[r2SCAN meta-GGA] (010) SrZnSn₂ surface [#11], 13.5 Å film: mean nearest-neighbour distance = 2.857 Å, distance between the top and bottom atomic planes of the slab = 12.02 Å, shortest nearest-neighbor distance = 2.612 Å
[HSE06 hybrid DFT] Na4InBr5 [I4/m], (100) surface, 14.4 Å film: mean nearest-neighbour distance = 2.930 Å, distance between the top and bottom atomic planes of the slab = 13.24 Å, shortest nearest-neighbor distance = 2.812 Å
[r2SCAN meta-GGA] Zr2Ti3Ge4 [P21/c], (010) surface, 3.4 Å film: mean nearest-neighbour distance = 2.596 Å, distance between the top and bottom atomic planes of the slab = 2.159 Å, shortest nearest-neighbor distance = 2.540 Å
[r2SCAN meta-GGA] Ag5BiTe6 [C2/m], (010) surface, 18.6 Å film: mean nearest-neighbour distance = 2.846 Å, distance between the top and bottom atomic planes of the slab = 16.97 Å, shortest nearest-neighbor distance = 2.760 Å